Computed values

The reaction C9H13O3Si* + H2O → SiPh(OMe)3 + OH* at a full inhibitor layer of trimethoxy(phenyl)silane (bound by SiPh(OMe)3 → SiC9H13O3* + ½ H2; 1.3 per nm²) on bare tungsten(110) (1.48 nm² supercell) was studied in RPBE//r2SCAN+rVV10 (remark: r2SCAN+rVV10 missed its lab check on layers' densities and losses; a higher saddle may lie on the way; crowded by its periodic images; some of the layer's molecules broke further as it was packed), where its transition-state energy relative to the separated reactants equals 0.76 eV.
The reaction O-H* + Ru(tmm)(CO)3 → O-Ru(CO)3(tmm·H)* (Ru(tmm)(CO)3 = tricarbonyl(trimethylenemethane)ruthenium) at a full inhibitor layer of phenol (bound by phenol + OH* → C6H5O* + H2O; 4.1 per nm²), less one molecule per cell, on amorphous SiO2 with 4.1 OH per nm² (1.45 nm² cell) was studied in ωB97M-V//r2SCAN+rVV10 (remark: not checked against measurements; from a constrained structure, not a true saddle; one patch of a glass that a learned potential made; the slab has a lower form), where its transition-state energy relative to the separated reactants equals 0.95 eV, its reaction barrier from the adsorbed state equals 1.67 eV and its inhibitor-induced shift in transition-state energy (inhibited minus uninhibited surface, each at its best site) equals 0.82 eV.
Within HSE06-D3(BJ)//r2SCAN+rVV10, the reaction N-H* + Hf(NMe2)4 → N-Hf(NMe2)3* + HNMe2 (Hf(NMe2)4 = tetrakis(dimethylamido)hafnium) at a full inhibitor layer of (dimethylamino)trimethylsilane (bound by SiMe3(NMe2) + H* → SiC3H9* + C2H7N; 2.5 per nm²), less one molecule per cell, on amorphous Si2N2O (1.7 NH2/nm², 3.4 OH/nm², 3.4 NH/nm²) (1.18 nm² supercell) (remark: not checked against measurements; its edge-sharing tetrahedra may be unusually reactive; one patch of a glass that a learned potential made; the slab has a lower form) is found to have a transition-state energy relative to the separated reactants of 0.46 eV, a reaction barrier from the adsorbed state of 1.39 eV, an inhibitor-induced shift in transition-state energy (inhibited minus uninhibited surface, each at its best site) of 1.62 eV, a reaction energy from the separated reactants to the adsorbed products of -0.16 eV and a reaction energy including product desorption, relative to the separated reactants of -0.48 eV.
Within rev-vdW-DF2//r2SCAN+rVV10, the reaction Ru(tmm)(CO)3 → Ru(tmm)(CO)3* (between the inhibitors; Ru(tmm)(CO)3 = tricarbonyl(trimethylenemethane)ruthenium) at a full inhibitor layer of butyl(dimethylamino)dimethylsilane (bound by SiMe2(nBu)(NMe2) → SiC8H20N* + ½ H2; 1.9 per nm²) on bare ruthenium(0001) (1.57 nm² supercell) (remark: not checked against measurements; the inhibitors move aside, over an unknown barrier; the top may be a constrained point on the way into the layer) is found to have a transition-state energy relative to the separated reactants of 0.08 eV and a reaction barrier from the adsorbed state of 0.28 eV.
The reaction [C5H5N]* + Ru(tmm)(CO)3 → [C5H5N]Ru(tmm)(CO)2* + CO (Ru(tmm)(CO)3 = tricarbonyl(trimethylenemethane)ruthenium) at a full inhibitor layer of pyridine (bound by pyridine → C5H4N* + H*; 2.0 per nm²) on amorphous MoO3 with 4.1 OH per nm² (a model of molybdenum's native oxide) (1.46 nm² cell) was studied in HSE06-D3(BJ)//r2SCAN+rVV10 (remark: not checked against measurements; a structure isn't fully relaxed; from a constrained structure, not a true saddle; one patch of a glass that a learned potential made), where its transition-state energy relative to the separated reactants equals 1.49 eV and its reaction barrier from the adsorbed state equals 2.44 eV.
The reaction Ru(EtCp)2 → C14H17Ru* + H* (by C-H scission, on the surface's metal atoms; Ru(EtCp)2 = bis(ethylcyclopentadienyl)ruthenium) at a full inhibitor layer of (dimethylamino)dimethyl(octyl)silane (bound by SiMe2(nOct)(NMe2) → SiC12H28N* + ½ H2; 1.1 per nm²) on clean (100) surface of TiN (1.78 nm² supercell) was studied in r2SCAN+rVV10 (remark: not checked against measurements), where its transition-state energy relative to the separated reactants equals 1.12 eV, its inhibitor-induced shift in transition-state energy (inhibited minus uninhibited surface, each at its best site) equals 0.80 eV and its reaction energy from the separated reactants to the adsorbed products equals 0.86 eV.
The reaction [C6H6N]* + InMe3 → Me* + [C6H6N]InMe2 (InMe3 = trimethylindium) at a full inhibitor layer of aniline (bound by aniline + OH* → C6H6N* + H2O; 4.2 per nm²) on amorphous HfO2 with 6.7 OH per 100 Å² of surface (1.19 nm² supercell) was studied in ωB97M-V//r2SCAN+rVV10 (remark: not checked against measurements; one patch of a glass that a learned potential made), where its transition-state energy relative to the separated reactants equals 1.04 eV, its reaction barrier from the adsorbed state equals 1.76 eV, its reaction energy from the separated reactants to the adsorbed products equals -0.24 eV and its reaction energy including product desorption, relative to the separated reactants equals 0.89 eV.
The reaction O-H* + GaCl3 → O-GaCl2* + HCl at a full inhibitor layer of aniline (bound by aniline + OH* → C6H6N* + H2O; 4.5 per nm²) on amorphous Al2O3 with 7.2 OH per 100 Å² of surface (1.11 nm² supercell) was studied in r2SCAN+rVV10 (remark: not checked against measurements; one patch of a glass that a learned potential made; the slab has a lower form; the top may be a constrained point on the way into the layer), where its transition-state energy relative to the separated reactants equals 0.89 eV and its inhibitor-induced shift in transition-state energy (inhibited minus uninhibited surface, each at its best site) equals 1.86 eV.
The reaction Ru(tmm)(CO)3 → Ru(tmm)(CO)2* + CO (Ru(tmm)(CO)3 = tricarbonyl(trimethylenemethane)ruthenium) at a full inhibitor layer of pinacolborane (bound by HBpin + H* → BC6H12O2* + H2; 1.7 per nm²), less one molecule per cell, on amorphous Si3N4 with 4.3×10¹⁴ cm⁻² NH2 and 4.3×10¹⁴ cm⁻² NH (1.16 nm² supercell) was studied in rev-vdW-DF2//r2SCAN+rVV10 (remark: not checked against measurements; an unconfirmed saddle; its edge-sharing tetrahedra may be unusually reactive; one patch of a glass that a learned potential made; the slab has a lower form), where its transition-state energy relative to the separated reactants equals 0.97 eV, its reaction barrier from the adsorbed state equals 1.63 eV and its inhibitor-induced shift in transition-state energy (inhibited minus uninhibited surface, each at its best site) equals -0.02 eV.
Within rev-vdW-DF2//r2SCAN+rVV10, the reaction Hf(NMe2)4 → C8H23HfN4* + H* (by C-H scission; Hf(NMe2)4 = tetrakis(dimethylamido)hafnium) at a full inhibitor layer of butanoic acid (bound by nPrCOOH → C4H7O2* + ½ H2; 6.1 per nm²) on bare Cu(111) (1.48 nm² cell) (remark: not checked against measurements; a surface atom is drawn up, over an unknown barrier; from a constrained structure, not a true saddle) is found to have a transition-state energy relative to the separated reactants of 3.24 eV and a reaction barrier from the adsorbed state of 3.74 eV.
Within optB88-vdW//r2SCAN+rVV10, the reaction Ru(EtCp)2 → Ru(EtCp)* + EtCp* (Ru(EtCp)2 = bis(ethylcyclopentadienyl)ruthenium) at a full inhibitor layer of (dimethylamino)trimethylsilane (bound by SiMe3(NMe2) → SiC5H14N* + ½ H2; 2.0 per nm²), less one molecule per cell, on bare rhodium(111) (0.99 nm² supercell) (remark: not checked against measurements; from a constrained structure, not a true saddle; its electronic state is in doubt; r2SCAN+rVV10's magnetism here may be an artefact) is found to have a transition-state energy relative to the separated reactants of 0.09 eV and an inhibitor-induced shift in transition-state energy (inhibited minus uninhibited surface, each at its best site) of 2.22 eV.
The reaction Mo(CO)6 → Mo(CO)6* (between the inhibitors) at a full inhibitor layer of iodoethane (bound by EtI → C2H5* + I*; 2.6 per nm²) on bare molybdenum(110) (1.54 nm² supercell) was studied in optB88-vdW//r2SCAN+rVV10 (remark: not checked against measurements; the inhibitors move aside, over an unknown barrier; the top is only an upper limit; the top may be a constrained point on the way into the layer), where its transition-state energy relative to the separated reactants equals -0.23 eV and its reaction barrier from the adsorbed state equals 0.41 eV.
Within r2SCAN+rVV10, the reaction Ru(EtCp)2 → C14H17Ru* + H* (by C-H scission, on the surface's metal atoms; Ru(EtCp)2 = bis(ethylcyclopentadienyl)ruthenium) at a full inhibitor layer of (dimethylamino)trimethylsilane (bound by SiMe3(NMe2) → SiC5H14N* + ½ H2; 2.0 per nm²), less one molecule per cell, on bare tetragonal W2N(001), of the β-Mo2N type (1.46 nm² cell) (remark: not checked against measurements; an unconfirmed saddle; its electronic state is in doubt; the slab has a lower form) is found to have a transition-state energy relative to the separated reactants of -0.59 eV, a reaction barrier from the adsorbed state of 0.54 eV and an inhibitor-induced shift in transition-state energy (inhibited minus uninhibited surface, each at its best site) of 3.63 eV.
Within rev-vdW-DF2//r2SCAN+rVV10, the reaction [C4H9S]* + Ru(tmm)(CO)3 → [C4H9S]Ru(tmm)(CO)2* + CO (Ru(tmm)(CO)3 = tricarbonyl(trimethylenemethane)ruthenium) at a full inhibitor layer of butanethiol (bound by BuSH → C4H9S* + H*; 2.5 per nm²) on bare TiC(100) (1.21 nm² cell) (remark: not checked against measurements; a spectator ligand has slipped on or left its metal; from a constrained structure, not a true saddle) is found to have a transition-state energy relative to the separated reactants of 1.38 eV and a reaction barrier from the adsorbed state of 1.91 eV.
Within RPBE//r2SCAN+rVV10, the reaction Ru(EtCp)2 → Ru(EtCp)* + EtCp* (Ru(EtCp)2 = bis(ethylcyclopentadienyl)ruthenium) on bare tantalum(110) (1.23 nm² supercell) (remark: r2SCAN+rVV10 missed its lab check on barriers; a higher saddle may lie on the way) is found to have a transition-state energy relative to the separated reactants of -0.93 eV.
Within RPBE//r2SCAN+rVV10, the reaction Ru(cymene)(chd) → Ru(chd)* + cymene* (Ru(cymene)(chd) = (1,3-cyclohexadiene)(p-cymene)ruthenium) on bare platinum(111) (1.07 nm² supercell) (remark: r2SCAN+rVV10 missed its lab check on barriers; from a constrained structure, not a true saddle; its electronic state is in doubt) is found to have a transition-state energy relative to the separated reactants of 1.02 eV.